Simulation summary

Crystal; Symmetry; Functional; Remark; Energy of formation [eV/atom]
Co₂Pt₅IrSi₈; Cm, #8; r2SCAN; doubtful: it includes the strain energy of another functional's geometry; -0.66
In₅P₂As₂Sb; Imm2, #44; PBEsol; -; -0.15
Co₆Al₂C; P4/mmm, #123; PBEsol; -; -0.26
Al₃Ga₃As₄Sb₂; Cm, #8; PET-OMAD-S+D3(BJ) (machine-learned potential); -; -0.21
In₂MoO₆; P3̄1m, #162; PBEsol; -; -1.72
h-LuMnO₃; P6₃cm, #185; PBE+U; -; -3.12
Ta₂WPtSi₄; Pm, #6; r2SCAN; doubtful: it includes the strain energy of another functional's geometry; -0.18
HfTiTa₂Si₄; Pmm2, #25; rev-vdW-DF2; doubtful: the cell isn't fully relaxed; -0.33